Simulation summary

- wurtzite AlSb (space group P63mc), Sm on Al's site: r²SCAN+rVV10 with HSE06 band edges unpaired electrons outside 4f shells (charge 0) 0.00, unpaired electrons outside 4f shells (charge -1) 1
- NbAu3Te4 (space group #215), Dy substitutional on Au: r²SCAN+rVV10 with HSE06 band edges unpaired electrons outside 4f shells (charge +2) 0.00, unpaired electrons outside 4f shells (charge +1) 1, unpaired electrons outside 4f shells (charge 0) 0.00